First-principles data

[MACE-MPA-0 (machine-learned potential)] PbGe3Te4 (Pm, no. 6): V/N = 31.0 Å^3/atom